Simulation summary

rev-vdW-DF2 predicts that the band of the C-H stretch of CH bonded to two C and Ru (4 modes per cell) at the reacting site before the step O-Ru(EtCp)* + N2H4 → O-Ru(NHNH2)* + EtCpH (earlier: Ru(EtCp)(dmpd) binds at O-H and loses dmpd as Hdmpd; dmpd = 2,4-dimethylpentadienyl) on α-cristobalite SiO₂(101) surface with 4.9 single silanol groups per nm² (1.6 nm² cell) has a mean length of the stretching bonds of 1.090 Å.